Simulation summary

IrNi3Si4 [Pmc2_1] was studied in SevenNet-l3i5 (machine-learned potential), where its formation energy per atom equals -0.56 eV per atom. HfZr2TiO8 [P2/m] was studied in DFT-PBEsol, where its formation energy per atom equals -3.37 eV per atom. Within PBE+rVV10L, CsTlFBr [P4mm] (remark: doubtful: it includes the strain energy of another functional's geometry) is found to have a formation energy per atom of -1.79 eV per atom. GaAl3PSbAs2 [Amm2] was studied in PET-OMat-S (machine-learned potential), where its formation energy per atom equals -0.37 eV per atom. Within PW91, SrGeS3 [R32] (remark: doubtful: it includes the strain energy of another functional's geometry) is found to have a formation energy per atom of -0.93 eV per atom. Within DFT-PBE, LiSbS2 [C2/c] is found to have a formation energy per atom of -0.68 eV per atom. Within DFT (LDA), PbSrSn2O6 [P4mm] (remark: doubtful: it includes the strain energy of another functional's geometry) is found to have a formation energy per atom of -2.17 eV per atom. CsCo2Ta3O10 [P4/mmm] was studied in PBE+U, where its formation energy per atom equals -2.51 eV per atom. Within DFT-PBEsol, KInS2 [R-3m] is found to have a formation energy per atom of -0.94 eV per atom. KYHf2S6 [Amm2] was studied in SCAN (remark: doubtful: it includes the strain energy of another functional's geometry), where its formation energy per atom equals -1.75 eV per atom. Within PBE+D3(BJ), Ga5PAs4 [R3m] is found to have a formation energy per atom of -0.33 eV per atom. Within SevenNet-l3i5 (machine-learned potential), LaAuGe [P6_3mc] is found to have a formation energy per atom of -0.89 eV per atom. CsAgPb2Br6 [P4/mmm] was studied in PBE+D3 (remark: doubtful: it includes the strain energy of another functional's geometry), where its formation energy per atom equals -0.99 eV per atom. Within DFT-PBE, RuPdZn2 [Pmm2] (remark: doubtful: it includes the strain energy of another functional's geometry) is found to have a formation energy per atom of -0.07 eV per atom. Within DFT-PBE, Hf2SeSF4 [P4/mmm] is found to have a formation energy per atom of -2.71 eV per atom. RuCuAl4 [I422] was studied in DFT-PBE, where its formation energy per atom equals -0.32 eV per atom.